First-principles data

Sb substituting for Al in Al7BN8 [No. 8] (atomically ordered alloy, substitution at the 4b Wyckoff site, 4 neighbouring N atoms, average site–N distance 1.90 Å) was studied in hybrid DFT (HSE06), where its distance between Sb and its nearest neighbor N in the -2 charge state equals 2.13 angstrom, its off-center distance of the Sb dopant, charge state -2 equals 0.37 angstrom, its distance between Sb and its nearest neighbor N in the -3 charge state equals 2.20 angstrom and its off-center distance of the Sb dopant, charge state -3 equals 0.45 angstrom.
Within hybrid DFT (HSE06), Sb substituting for Al in AlN is found to have a distance between Sb and its nearest neighbor N in the -2 charge state of 2.14 angstrom and an off-center distance of the Sb dopant, charge state -2 of 0.40 angstrom.
Within DD-RSH-CAM, Sb substituting for Si in sinoite (Si2ON2) is found to have a distance between Sb and its nearest neighbor N in the -3 charge state of 2.11 angstrom, an off-center distance of the Sb dopant, charge state -3 of 0.78 angstrom, a distance between Sb and its nearest neighbor N in the -4 charge state of 2.29 angstrom, an off-center distance of the Sb dopant, charge state -4 of 1.42 angstrom, a distance between Sb and its nearest neighbor O in the -5 charge state of 2.13 angstrom and an off-center distance of the Sb dopant, charge state -5 of 1.83 angstrom.
Sb substituting for Ga in GaAl7N8 [No. 8] (ordered alloy) was studied in DD-RSH-CAM, where its distance between Sb and its nearest neighbor N in the +2 charge state equals 1.95 angstrom, its off-center distance of the Sb dopant, charge state +2 equals 0.01 angstrom, its distance between Sb and its nearest neighbor N in the 0 charge state equals 2.04 angstrom, its off-center distance of the Sb dopant, charge state 0 equals 0.02 angstrom, its distance between Sb and its nearest neighbor N in the -1 charge state equals 2.09 angstrom and its off-center distance of the Sb dopant, charge state -1 equals 0.24 angstrom.
Sb substituting for Si in beta-Si3N4 was studied in DFT (r2SCAN), where its distance between Sb and its nearest neighbor N in the -1 charge state equals 2.04 angstrom, its off-center distance of the Sb dopant, charge state -1 equals 1.70 angstrom, its distance between Sb and its nearest neighbor N in the -2 charge state equals 2.08 angstrom, its off-center distance of the Sb dopant, charge state -2 equals 1.86 angstrom, its distance between Sb and its nearest neighbor N in the -3 charge state equals 2.12 angstrom and its off-center distance of the Sb dopant, charge state -3 equals 1.99 angstrom.